First-principles data

We ran bond-order (force field) on Cd4 Se1 Te3 (space group #215) and found that its excess enthalpy over a mechanical mixture of F-43m CdTe and F-43m CdSe is 9.449 meV/atom.

When Cd2 Se1 Te1 (space group #115) is calculated with WC (remark: doubtful: it includes the strain energy of another functional's geometry), the excess enthalpy over a mechanical mixture of F-43m CdTe and F-43m CdSe is 13.79 meV/atom.

We ran rSCAN on Cd4 Se3 Te1 (space group #215) (remark: doubtful: it includes the strain energy of another functional's geometry) and found that its excess enthalpy over a mechanical mixture of F-43m CdTe and F-43m CdSe is 11.61 meV/atom.